DFT results

harmonic transition-state theory on rev-vdW-DF2 gives CO2* decomposition into CO* and O* on iridium (211) precovered with 7.3 CO nm⁻² (in-plane cell area 1.09 nm²) (remark: this method missed its lab check on clean surfaces' barriers; the layer rearranges into a lower form than its reference; the layer has a lower arrangement that the search missed; the barrier may be too high, as the path starts above the reactants' lowest state; counts from the reactant's rearranged layer) a decadic logarithm of the forward rate coefficient in s⁻¹ at 200 °C of 4.4, a decadic logarithm of the forward rate coefficient in s⁻¹ at 300 °C of 6.0 and a decadic logarithm of the forward rate coefficient in s⁻¹ at 400 °C of 7.2.
harmonic transition-state theory on RPBE//rev-vdW-DF2 predicts that *(CH3)2NNH2 → *CH3N(CH2)NH2 + *H on NH*-precovered Mo(110), 10.7 NH* nm⁻² (in-plane cell area 1.12 nm²) (remark: may be too fast, as any rise to the separated fragments isn't counted) has a decadic logarithm of the forward rate coefficient in s⁻¹ at 200 °C of -7.2, a decadic logarithm of the forward rate coefficient in s⁻¹ at 300 °C of -4.1, a decadic logarithm of the forward rate coefficient in s⁻¹ at 400 °C of -1.9 and a log10 of the unblocked reaction probability per gas-surface encounter at 300 °C (no blocking by the layer) of -20.5.
harmonic transition-state theory on optB88-vdW//rev-vdW-DF2 predicts that HCOOH* → HCOO* + H* on acac-precovered Rh(111) (1.9 acac/nm²) (1.57 nm² cell, acac: acetylacetonate) (remark: the same calculation in rev-vdW-DF2 missed its lab check on clean surfaces' barriers) has a decadic logarithm of the forward rate coefficient in s⁻¹ at 200 °C of 11.7, a decadic logarithm of the forward rate coefficient in s⁻¹ at 300 °C of 11.9, a decadic logarithm of the forward rate coefficient in s⁻¹ at 400 °C of 12.1 and a log10 kb (s⁻¹ per site, unit coverages) at 300 °C of 7.3.
harmonic transition-state theory on rev-vdW-DF2 gives O2* → 2 O* on PF3-precovered Ru(0001) (2.9 PF3/nm²) (in-plane cell area 1.02 nm²) (remark: this method missed its lab check on clean surfaces' barriers; an adsorbed state may be short-lived; the saddle is mainly another motion than the bond's breaking) a decadic logarithm of the forward rate coefficient in s⁻¹ at 200 °C of 10.0, a decadic logarithm of the forward rate coefficient in s⁻¹ at 300 °C of 10.4 and a decadic logarithm of the forward rate coefficient in s⁻¹ at 400 °C of 10.7.